Ti3Cr2N5 [Immm] was studied in DFT (PBEsol), where its magnetization M equals 0.4 μ_B/atom. A sheet of Mg2NiBr6 [C2/m] (1 layer) was studied in r2SCAN+rVV10, where its magnetization M equals 0.2 μ_B/atom. Within r2SCAN meta-GGA, the (0001) surface of Fe3Pt [R-3m] (3.4 Å film) is found to have a magnetization M of 2.5 μ_B/atom. A (001) slab of FePtNi [C2] (10.6 Å thin film) was studied in HSE03 (remark: doubtful: the run may have ended in a false, metastable or unconverged electronic or spin state), where its magnetization M equals 1.6 μ_B/atom. Within r2SCAN meta-GGA, Fe2CoNi2 [R-3m] is found to have a magnetization M of 1.8 μ_B/atom. A (110) slab of MnFe2CoNi2 [P4mm] (6.9 Å thin film) was studied in DFT (PBEsol), where its magnetization M equals 1.9 μ_B/atom. Within r2SCAN+rVV10, the (110) surface of CoNiZnGe [F-43m] (8.1 Å film) is found to have a magnetization M of 0.4 μ_B/atom. A (100) slab of CoPtCu [I4mm] (6.7 Å thin film) was studied in DFT-LDA, where its magnetization M equals 0.7 μ_B/atom.